Crystal  Symmetry  System  Functional  Result
ordered Sn0.5Ge0.5Te  Fdd2  (100) facet, 10.8 Å thick  HISS+SOC  calculated direct gap Eg,dir 0.502 eV
Cd2Zn5S5Se2  R3m  Sb incorporated on the S sublattice (Sb_S) (site 4 of 5), substituted fraction x = 1/15  r2SCAN+D3(BJ)-ATM  substitutional energy 3.3 eV
TiSn3S8  P2/m  -  r2SCAN+D3(BJ)  electron effective mass 0.75 mₑ
IrRh2Al3  P4/mmm  neutral antisite Ir on the Al sublattice (Ir_Al) (next to 8 Rh), 24 atoms/cell  HSE06  DOS within ~0.4 eV of EF 0.287 states/eV per atom